At the r²SCAN + T-matrix and Boltzmann transport level, the Oᵢ defect in 3C-SiC (neutral, defect concentration 1 × 10²⁰ cm⁻³) (remark: this method missed its lab check; rough, as an atom is too loosely held to be harmonic) shows a phonon thermal conductivity at 300 K with mean free paths limited to 20 nm by boundary scattering of 31.9 W/(m·K), a phonon thermal conductivity at 300 K with mean free paths limited to 100 nm by boundary scattering of 74.1 W/(m·K) and a phonon thermal conductivity at 300 K with mean free paths limited to 1000 nm by boundary scattering of 136 W/(m·K).